TASK predicts that hydrogen interstitial near the heterointerface of an amorphous SiO$_2$ film on amorphous InGaZnO$_4$ (1.0 Å into the amorphous InGaZnO4 from interface 1, bonded to 1 O at charge +1, bonded to 2 Ga at charge -1) (remark: one site in one model; shallow levels aren't counted) has a stable defect charge from VBM to CBM of amorphous InGaZnO$_4$ of 1 e.